First-principles data

1. PdAuZn (Cm): r2SCAN meta-GGA 11 component of the elastic stiffness tensor in Voigt notation 198 GPa, 12 component of the elastic stiffness tensor in Voigt notation 150 GPa, 13 component of the elastic stiffness tensor in Voigt notation 112 GPa, 22 component of the elastic stiffness tensor in Voigt notation 193 GPa, 23 component of the elastic stiffness tensor in Voigt notation 127 GPa, 33 component of the elastic stiffness tensor in Voigt notation 223 GPa
2. CaLaCuAg (F-43m): r2SCAN meta-GGA 11 component of the elastic stiffness tensor in Voigt notation 76.0 GPa, 12 component of the elastic stiffness tensor in Voigt notation 38.4 GPa, 44 component of the elastic stiffness tensor in Voigt notation 23.5 GPa
3. NbRu3Al2 (P4/mmm): r2SCAN meta-GGA 11 component of the elastic stiffness tensor in Voigt notation 423 GPa, 12 component of the elastic stiffness tensor in Voigt notation 133 GPa, 13 component of the elastic stiffness tensor in Voigt notation 139 GPa, 33 component of the elastic stiffness tensor in Voigt notation 408 GPa, 44 component of the elastic stiffness tensor in Voigt notation 100 GPa, 66 component of the elastic stiffness tensor in Voigt notation 125 GPa
4. CaLaCuTe2Se (Cmcm): r²SCAN+rVV10 11 component of the elastic stiffness tensor in Voigt notation 91.1 GPa, 12 component of the elastic stiffness tensor in Voigt notation 33.9 GPa, 13 component of the elastic stiffness tensor in Voigt notation 24.0 GPa, 22 component of the elastic stiffness tensor in Voigt notation 75.6 GPa, 23 component of the elastic stiffness tensor in Voigt notation 34.8 GPa, 33 component of the elastic stiffness tensor in Voigt notation 80.1 GPa
5. Ba3Ni6V2O8(AsO4)4 (P1): r²SCAN+U 11 component of the elastic stiffness tensor in Voigt notation 188 GPa, 12 component of the elastic stiffness tensor in Voigt notation 41.4 GPa, 13 component of the elastic stiffness tensor in Voigt notation 75.3 GPa, 22 component of the elastic stiffness tensor in Voigt notation 66.3 GPa, 23 component of the elastic stiffness tensor in Voigt notation 44.9 GPa, 33 component of the elastic stiffness tensor in Voigt notation 180 GPa
6. Hf3Fe8Zn (R3m): r2SCAN meta-GGA 11 component of the elastic stiffness tensor in Voigt notation 254 GPa, 12 component of the elastic stiffness tensor in Voigt notation 90.7 GPa, 13 component of the elastic stiffness tensor in Voigt notation 79.1 GPa, 33 component of the elastic stiffness tensor in Voigt notation 269 GPa, 44 component of the elastic stiffness tensor in Voigt notation 60.4 GPa, 14 component of the elastic stiffness tensor in Voigt notation -21.6 GPa
7. Fe(CO3)(O2) (P1): r²SCAN+U+rVV10 44 component of the elastic stiffness tensor in Voigt notation 20.3 GPa, 55 component of the elastic stiffness tensor in Voigt notation 31.9 GPa, 66 component of the elastic stiffness tensor in Voigt notation 47.7 GPa, 14 component of the elastic stiffness tensor in Voigt notation -1.2 GPa, 15 component of the elastic stiffness tensor in Voigt notation 7.7 GPa, 16 component of the elastic stiffness tensor in Voigt notation -2.5 GPa
8. Sr9Sb3N2 (P-3m1): r²SCAN+rVV10 11 component of the elastic stiffness tensor in Voigt notation 81.2 GPa, 12 component of the elastic stiffness tensor in Voigt notation 21.3 GPa, 13 component of the elastic stiffness tensor in Voigt notation 17.9 GPa, 33 component of the elastic stiffness tensor in Voigt notation 83.3 GPa, 44 component of the elastic stiffness tensor in Voigt notation 25.6 GPa, 14 component of the elastic stiffness tensor in Voigt notation -4.9 GPa
9. Zr3Pd4Sb4 (Pm): r2SCAN meta-GGA 11 component of the elastic stiffness tensor in Voigt notation 144 GPa, 12 component of the elastic stiffness tensor in Voigt notation 86.8 GPa, 13 component of the elastic stiffness tensor in Voigt notation 77.7 GPa, 22 component of the elastic stiffness tensor in Voigt notation 156 GPa, 23 component of the elastic stiffness tensor in Voigt notation 99.8 GPa, 33 component of the elastic stiffness tensor in Voigt notation 209 GPa
10. Y7Zn3 (Amm2): r2SCAN meta-GGA 11 component of the elastic stiffness tensor in Voigt notation 84.7 GPa, 12 component of the elastic stiffness tensor in Voigt notation 30.8 GPa, 13 component of the elastic stiffness tensor in Voigt notation 24.8 GPa, 22 component of the elastic stiffness tensor in Voigt notation 79.3 GPa, 23 component of the elastic stiffness tensor in Voigt notation 38.5 GPa, 33 component of the elastic stiffness tensor in Voigt notation 78.6 GPa
11. Ag9InGa2 (P4/mmm): r2SCAN meta-GGA 11 component of the elastic stiffness tensor in Voigt notation 104 GPa, 12 component of the elastic stiffness tensor in Voigt notation 93.4 GPa, 13 component of the elastic stiffness tensor in Voigt notation 88.3 GPa, 33 component of the elastic stiffness tensor in Voigt notation 105 GPa, 44 component of the elastic stiffness tensor in Voigt notation 38.2 GPa, 66 component of the elastic stiffness tensor in Voigt notation 43.3 GPa
12. Bi2MnInO6 (P1): r²SCAN+U 24 component of the elastic stiffness tensor in Voigt notation -19.8 GPa, 25 component of the elastic stiffness tensor in Voigt notation -6.0 GPa, 26 component of the elastic stiffness tensor in Voigt notation 14.2 GPa, 34 component of the elastic stiffness tensor in Voigt notation -19.7 GPa, 35 component of the elastic stiffness tensor in Voigt notation -1.3 GPa, 36 component of the elastic stiffness tensor in Voigt notation 3.7 GPa
13. Ba3Sb2S7 (C2/c): r²SCAN+rVV10 11 component of the elastic stiffness tensor in Voigt notation 55.0 GPa, 12 component of the elastic stiffness tensor in Voigt notation 14.5 GPa, 13 component of the elastic stiffness tensor in Voigt notation 12.5 GPa, 22 component of the elastic stiffness tensor in Voigt notation 64.6 GPa, 23 component of the elastic stiffness tensor in Voigt notation 14.9 GPa, 33 component of the elastic stiffness tensor in Voigt notation 59.2 GPa
14. BaMg2CrN4 (Pmn21): r2SCAN meta-GGA 11 component of the elastic stiffness tensor in Voigt notation 172 GPa, 12 component of the elastic stiffness tensor in Voigt notation 94.8 GPa, 13 component of the elastic stiffness tensor in Voigt notation 82.3 GPa, 22 component of the elastic stiffness tensor in Voigt notation 134 GPa, 23 component of the elastic stiffness tensor in Voigt notation 42.1 GPa, 33 component of the elastic stiffness tensor in Voigt notation 221 GPa
15. SrAuGa (P-6m2): r2SCAN meta-GGA 11 component of the elastic stiffness tensor in Voigt notation 103 GPa, 12 component of the elastic stiffness tensor in Voigt notation 60.2 GPa, 13 component of the elastic stiffness tensor in Voigt notation 38.4 GPa, 33 component of the elastic stiffness tensor in Voigt notation 51.0 GPa, 44 component of the elastic stiffness tensor in Voigt notation 27.6 GPa
16. CaPd4 (I4/m): r2SCAN meta-GGA 11 component of the elastic stiffness tensor in Voigt notation 172 GPa, 12 component of the elastic stiffness tensor in Voigt notation 90.3 GPa, 13 component of the elastic stiffness tensor in Voigt notation 96.0 GPa, 33 component of the elastic stiffness tensor in Voigt notation 157 GPa, 44 component of the elastic stiffness tensor in Voigt notation 52.0 GPa, 66 component of the elastic stiffness tensor in Voigt notation 46.6 GPa